Calculated properties

r2SCAN on HSE06 geometries gives Ba on Hf's site next to W on Hf's site in monoclinic HfO2 (P21/c) (charge -2, spin 1, about C1 symmetry, nucleus: Hf with 7 O at 1.93 to 2.48 Å, 3.53 Å from the atom with the most spin) (remark: hardly checked against measurements for such a metal; the isotropic part lacks core polarization) an isotropic ¹⁷⁷Hf hyperfine coupling a of 5.28 MHz and an axial ¹⁷⁷Hf hyperfine coupling b (A∥ = a + 2b) of 0.43 MHz.